[optB88-vdW] HgO3Zn2 (010) [Fdd2], 15.3 Å film: VBM depth below vacuum = 5.16 eV
[HSE06] Cs3O4Re (100) [I-42m], 13.4 Å film: VBM depth below vacuum = 3.54 eV
[PBEsol] BaMgO2 [Pnma], (010) surface, 6.9 Å film (remark: doubtful: the cells may differ in a second way, such as a distortion that only some of them made, so their differences needn't come from the stated change): VBM depth below vacuum = 4.67 eV
[PBEsol] SrSnF6 [Fm-3m], (001) surface, 8.7 Å film: VBM depth below vacuum = 9.27 eV
[AM05] BrCs2I3Sn (100) [Immm], 14.4 Å film: VBM depth below vacuum = 4.35 eV
[PBEsol] Ba2Ge2OY2 (100) [I4/mmm], 4.6 Å film: VBM depth below vacuum = 2.12 eV
[HSE12] O4TaTb (010) [C2/c], 10.9 Å film: VBM depth below vacuum = 8.01 eV
[HSEsol] Mo2RuTe4 [P-1], (010) surface, 13.9 Å film: VBM depth below vacuum = 5.05 eV